Computed values

- gas-phase dissociative ionization e⁻ + nPrSH → CH3CH2CHSH⁺ + H + 2 e⁻, parent molecule: 1-propanethiol: PBE0-D3(BJ)//ωB97X-D3(BJ) (remark: not checked against measurements) thermochemical onset at 0 K 10.60 eV
- electron-impact ion-pair formation from gas-phase SiHF2Br giving SiHF2⁺ and Br⁻: ωB97M-V//ωB97X-D3(BJ) (remark: not checked against measurements) thermochemical onset at 0 K 9.25 eV
- gas-phase dissociative ionization e⁻ + Ta(NEt2) → Ta⁺ + NEt2 + 2 e⁻: r²SCAN-D4//ωB97X-D3(BJ) (remark: not checked against measurements; an atom's spin-orbit lowering may be too small) thermochemical onset at 0 K 10.90 eV
- gas-phase ion-pair formation e⁻ + AlMe3(NMe3) → AlMe2(NMe3)⁺ + CH3⁻ + e⁻: r²SCAN-D4//ωB97X-D3(BJ) (remark: not checked against measurements) thermochemical onset at 0 K 8.28 eV
- gas-phase dissociative ionization e⁻ + HfCl2(OiPr) → HfCl(OiPr)⁺ + Cl + 2 e⁻: ωB97M-V//ωB97X-D3(BJ) (remark: not checked against measurements) thermochemical onset at 0 K 11.86 eV
- gas-phase DI channel e⁻ + NbFCl → 2e⁻ + NbF⁺ + Cl: B2GP-PLYP-D3(BJ)//ωB97X-D3(BJ) (remark: not checked against measurements; an electronic state is unsure) thermochemical onset at 0 K 12.49 eV
- gas-phase dissociative electron attachment e⁻ + W(CO)(NH3) → W(NH3)⁻ (as loosely held pieces) + CO: CCSD(T)//ωB97X-D3(BJ) (remark: not checked against measurements) thermochemical onset at 0 K 1.13 eV
- gas-phase dissociative electron attachment e⁻ + GaMe(vinyl) → Ga(vinyl)⁻ + CH3: PBE0-D3(BJ)//ωB97X-D3(BJ) (remark: not checked against measurements) thermochemical onset at 0 K 1.27 eV
- the gas-phase ion-pair formation e⁻ + SiH3(OSiMe3) → SiH2(OSiMe3)⁺ + H⁻ + e⁻: r²SCAN-D4//ωB97X-D3(BJ) (remark: not checked against measurements) thermochemical onset at 0 K 9.88 eV
- reaction InOCl(g) + e⁻ → InO(g) + Cl⁻(g): CCSD(T)//ωB97X-D3(BJ) (remark: not checked against measurements) thermochemical onset at 0 K -0.22 eV
- gas-phase dissociative electron attachment e⁻ + ZrEtCl2 → ZrEtCl⁻ + Cl: PBE0-D3(BJ)//ωB97X-D3(BJ) (remark: not checked against measurements) thermochemical onset at 0 K 4.63 eV
- gas-phase dissociative ionization e⁻ + SnCl3(OSiMe3) → SnCl3 + OSiMe3⁺ (rearranged) + 2 e⁻: B2GP-PLYP-D3(BJ)//ωB97X-D3(BJ) (remark: not checked against measurements) thermochemical onset at 0 K 9.89 eV